First-principles data

amorphous ternary oxide containing indium and zinc in a mole ratio of 2 to 1, O atom (bonded to 3 In and 1 Zn; 3.34 Å from the defect) at interstitial H (charge -1; as a hydroxyl; nearest metals Zn at 2.4 Å, In at 2.5 Å, Zn at 2.6 Å, In at 2.8 Å and In at 3.1 Å) / r2SCAN meta-GGA (remark: not checked against measurements; a learned potential made the glass; metals trap two of the electrons, and in HSE06 such forms are almost never as stable as charge +1; includes a lasting rearrangement of the glass; without the cell's charged background, about 0.2 eV higher per unit of positive charge; with the core hole its sign may differ) / initial-state ΔBE(O 1s) vs. the O mean in the defect-free film -0.09 eV / initial-state contribution to the O 1s binding energy shift, referenced to the same atom with no defect present 0.00 eV
amorphous ternary oxide containing gallium and zinc in a mole ratio of 1 to 1, O atom (bonded to 1 Ga and 2 Zn; 3.62 Å from the defect) at interstitial H (charge -1; as a hydroxyl; nearest metals Zn at 2.4 Å, Zn at 2.5 Å, Ga at 2.6 Å, Ga at 2.8 Å and Zn at 3.0 Å) / r2SCAN meta-GGA (remark: not checked against measurements; a learned potential made the glass; metals trap two of the electrons; includes a lasting rearrangement of the glass; without the cell's charged background, about 0.2 eV higher per unit of positive charge; with the core hole its sign may differ) / initial-state ΔBE(O 1s) vs. the O mean in the defect-free film -0.41 eV / initial-state contribution to the O 1s binding energy shift, referenced to the same atom with no defect present -0.03 eV
amorphous In-Ga-Zn oxide (In:Ga:Zn = 1:4:1), O atom (bonded to 2 In and 1 Ga; 2.92 Å from the defect) at an O vacancy holding one H (charge +1; as H on metal; the missing O was bonded to 1 In and 2 Ga; nearest metals Ga at 2.0 Å, In at 2.1 Å, Ga at 2.2 Å, Ga at 3.1 Å and In at 3.6 Å) / r2SCAN meta-GGA (remark: not checked against measurements; a learned potential made the glass; without the cell's charged background, about 0.2 eV higher per unit of positive charge; with the core hole its sign may differ) / initial-state ΔBE(O 1s) vs. the O mean in the defect-free film 0.06 eV / initial-state contribution to the O 1s binding energy shift, referenced to the same atom with no defect present 0.04 eV
amorphous In-Ga-Zn-O (In:Ga:Zn = 2:1:3), O atom (bonded to 3 In and 1 Zn; 3.18 Å from the defect) at an O vacancy holding one H (charge -1; as H on metal; the missing O was bonded to 2 In and 1 Ga; nearest metals Ga at 2.0 Å, In at 2.4 Å, In at 2.4 Å, Zn at 3.1 Å and Ga at 3.1 Å) / r2SCAN meta-GGA (remark: not checked against measurements; a learned potential made the glass; it may ionize in a larger cell; metals trap two of the electrons, and in HSE06 such forms are almost never as stable as charge +1; includes a lasting rearrangement of the glass; without the cell's charged background, about 0.2 eV higher per unit of positive charge; with the core hole its sign may differ) / initial-state ΔBE(O 1s) vs. the O mean in the defect-free film -0.15 eV / initial-state contribution to the O 1s binding energy shift, referenced to the same atom with no defect present 0.17 eV
amorphous ternary oxide containing indium and zinc in a mole ratio of 1 to 2, O atom (bonded to 1 In and 3 Zn; 3.17 Å from the defect) at interstitial H (charge +1; as a hydroxyl; nearest metals Zn at 2.3 Å, Zn at 2.5 Å, Zn at 2.5 Å, In at 2.6 Å and Zn at 2.7 Å) / r2SCAN meta-GGA (remark: not checked against measurements; a learned potential made the glass; without the cell's charged background, about 0.2 eV higher per unit of positive charge; with the core hole its sign may differ) / initial-state ΔBE(O 1s) vs. the O mean in the defect-free film 0.33 eV / initial-state contribution to the O 1s binding energy shift, referenced to the same atom with no defect present 0.35 eV
amorphous ternary oxide containing indium and gallium in a mole ratio of 1 to 5, O atom (bonded to 1 In and 2 Ga; 3.37 Å from the defect) at an O vacancy holding two H (charge 0; as two H on metals; the missing O was bonded to 3 Ga; nearest metals Ga at 2.0 Å, Ga at 2.1 Å, Ga at 2.5 Å, Ga at 3.4 Å and In at 3.5 Å) / r2SCAN meta-GGA (remark: not checked against measurements; a learned potential made the glass; with the core hole its sign may differ) / initial-state ΔBE(O 1s) vs. the O mean in the defect-free film 0.29 eV / initial-state contribution to the O 1s binding energy shift, referenced to the same atom with no defect present 0.03 eV
amorphous ternary oxide containing gallium and zinc in a mole ratio of 1 to 2, O atom (bonded to 3 Zn; 3.89 Å from the defect) at interstitial H (charge -1; as H on metal; nearest metals Zn at 1.6 Å, Zn at 1.7 Å, Zn at 2.0 Å, Zn at 2.7 Å and Zn at 3.4 Å) / r2SCAN meta-GGA (remark: not checked against measurements; a learned potential made the glass; usually not the lowest form at this charge; without the cell's charged background, about 0.2 eV higher per unit of positive charge; with the core hole its sign may differ) / initial-state ΔBE(O 1s) vs. the O mean in the defect-free film -1.00 eV / initial-state contribution to the O 1s binding energy shift, referenced to the same atom with no defect present -0.27 eV
amorphous ternary oxide containing gallium and zinc in a mole ratio of 5 to 1, O atom (bonded to 2 Ga and 1 Zn; 2.46 Å from the defect) at interstitial H (charge -1; as H on metal; nearest metals Ga at 1.5 Å, Zn at 2.1 Å, Ga at 2.5 Å, Ga at 2.8 Å and Ga at 2.9 Å) / r2SCAN meta-GGA (remark: not checked against measurements; a learned potential made the glass; usually not the lowest form at this charge; without the cell's charged background, about 0.2 eV higher per unit of positive charge; with the core hole its sign may differ) / initial-state ΔBE(O 1s) vs. the O mean in the defect-free film -0.36 eV / initial-state contribution to the O 1s binding energy shift, referenced to the same atom with no defect present 0.04 eV
amorphous In-Ga-Zn-O (In:Ga:Zn = 5:1:6), O atom (bonded to 1 In and 2 Zn; 3.33 Å from the defect) at an O vacancy (charge +2; the missing O was bonded to 2 In and 2 Zn; nearest metals Zn at 2.2 Å, In at 2.2 Å, Zn at 2.6 Å, In at 2.6 Å and Ga at 3.3 Å) / r2SCAN meta-GGA (remark: not checked against measurements; a learned potential made the glass; without the cell's charged background, about 0.2 eV higher per unit of positive charge; with the core hole its sign may differ) / initial-state ΔBE(O 1s) vs. the O mean in the defect-free film -0.31 eV / initial-state contribution to the O 1s binding energy shift, referenced to the same atom with no defect present 0.13 eV
amorphous ternary oxide containing gallium and zinc in a mole ratio of 2 to 1, O atom (bonded to 1 Ga and 3 Zn; 3.38 Å from the defect) at an O vacancy (charge 0; the missing O was bonded to 2 Ga and 2 Zn; nearest metals Zn at 2.1 Å, Ga at 2.2 Å, Ga at 2.2 Å, Zn at 2.3 Å and Ga at 3.5 Å) / r2SCAN meta-GGA (remark: not checked against measurements; a learned potential made the glass; with the core hole its sign may differ) / initial-state ΔBE(O 1s) vs. the O mean in the defect-free film 0.01 eV / initial-state contribution to the O 1s binding energy shift, referenced to the same atom with no defect present -0.12 eV